Computed values

LAK gives a neutral sulfur-site vacancy in SnSeS (Imma) (24-atom cell, from the pure elements) (remark: doubtful: it includes the strain energy of another functional's geometry) a defect formation energy of 1.7 eV. DFT (PBEsol) gives a neutral arsenic-site vacancy in In₃AsSb₂ (I4̄m2) (30-atom cell) (remark: doubtful) a net spin moment of the cell of 0.347 μB and a largest spin moment on one atom of 0.018 μB. PET-OMat-S (machine-learned potential) predicts that Ga4SbP3 (P-43m) has an energy of formation of -0.3 eV per atom. DFT (PBE) predicts that the (112̄0) surface plane of zinc germanium nitride (ZnGeN₂) (P3m1) (6.4 Å film) has a surface energy of 1.1 J/m². SevenNet-l3i5 (machine-learned potential) gives Nb₂WCN₂ (Amm2) a lowest optical phonon at the zone centre (negative if imaginary) of 90.02 cm⁻¹. DFT (PBEsol) gives an ordered Ta₀.₅Nb₀.₅C(112̄0) slab (P6̄m2) (4.5 Å film) a mean distance to the nearest neighbour of 2.096 Å, a distance between the film's outermost nuclei of 2.803 Å and a shortest distance between two atoms of 2.044 Å. SevenNet-l3i5 (machine-learned potential) gives HfCoNiSi₂ (I4̄m2) a shear modulus (Hill average) of 52.25 GPa, a Young's modulus (Hill average) of 144.2 GPa, an elastic constant C11 of 235.8 GPa, an elastic constant C12 of 185.4 GPa, an elastic constant C13 of 168.1 GPa and an elastic constant C33 of 287.1 GPa. MACE-MPA-0 (machine-learned potential) predicts that ordered In₀.₈Ga₀.₂As₀.₄Sb₀.₆ (R3m) has a lowest optical phonon at the zone centre (negative if imaginary) of 26.13 cm⁻¹. PW91 gives substitutional tellurium on the arsenic site (next to 3 Mg and 1 Sn) in MgSnAs₂ (R3m) (1 in 14) a density of states within about 0.4 eV of the Fermi level of 0.133 states/eV per atom. DFT (PBEsol) gives a neutral hafnium-site vacancy in ordered Hf₀.₅Zr₀.₂₅Ti₀.₂₅O₂ (I4̄2m) (24-atom cell) a calculated widest gap near the Fermi level of 3.074 eV and a calculated gap between filled and empty levels of 3.074 eV. DFT-LDA predicts that K₂BiSbO₆ (R3) has a volume of 16 Å³ per atom. DFT (PBEsol) predicts that InAlSb2 (P-4m2) has a lattice constant a of 4.480 Å and a lattice constant c of 6.334 Å. rev-vdW-DF2 gives W3MoSe6Te2 (P3m1) a lattice constant a of 3.360 Å and a lattice constant c of 26.64 Å. DFT (PBEsol) predicts that ordered TlGaSe₀.₅Te₀.₂₅S₁.₂₅ (Pm) has a mean distance from Te to its 2 nearest neighbours of 2.624 Å and a mean distance from S to its 2 nearest neighbours of 2.328 Å. WC gives the (110) surface of PbGe (F-43m) (6.8 Å film) a calculated band gap of 0.0 eV. DFT (PBEsol) gives a SnGe₂Te₃(010) slab (Cm) (8.5 Å film) an electron affinity of 4.0 eV. PET-OMat-S (machine-learned potential) predicts that ordered Ta₁.₅Nb₀.₅C (P2/m) has a shear modulus (Hill average) of 107.3 GPa, a Young's modulus (Hill average) of 277.9 GPa and a Poisson's ratio (Hill average) of 0.295. r2SCAN meta-GGA predicts that the (112̄0) surface plane of lithium niobite (LiNbO₂) (P6₃/mmc) (7.2 Å film) has an electron affinity of 2.5 eV. DFT (PBEsol) gives a tetragonal zinc fluoride(110) slab (10.0 Å film) a mean distance to the nearest neighbour of 1.987 Å, a distance between the film's outermost nuclei of 9.214 Å and a shortest distance between two atoms of 1.936 Å. HSE06@PBE predicts that the (001) surface plane of sodium hexafluorobismuthate (NaBiF₆) (Fm3̄m) (4.3 Å film) has an electron affinity of 6.1 eV. PBE+D3(BJ) predicts that the (11-20) surface of La2O2Se (P-3m1) (6.1 Å film) (remark: doubtful: it includes the strain energy of another functional's geometry) has a surface energy of 1.1 J/m². DFT (PBE) predicts that a neutral tellurium-site vacancy (site 6 of 7) in GeBiSb₃Te₇ (P3m1) (36-atom cell) has a calculated widest gap near the Fermi level of 0.242 eV and a calculated gap between filled and empty levels of 0.242 eV. SevenNet-l3i5+D3(BJ) (machine-learned potential) gives a neutral indium-site vacancy in ordered In₀.₅Al₀.₅As₀.₅Sb₀.₅ (R3m) (28-atom cell, from the pure elements) a defect formation energy of 1.6 eV. r2SCAN+SOC predicts that substitutional tantalum on the thorium site in ThGa₂ (P6/mmm) (1 in 8) (remark: doubtful: it includes the strain energy of another functional's geometry) has a substitution energy of 3.8 eV.